Computed values

solid Ru(C5Me5)(C6H5BN) (C6H5BN has SMILES N#CB1C=CC=C[CH-]1), molecular crystal, space group P21/c, Z = 4 in the primitive cell; rev-vdW-DF2; volumetric mass density 1.553 g/cc; unique-axis length 11.529 Å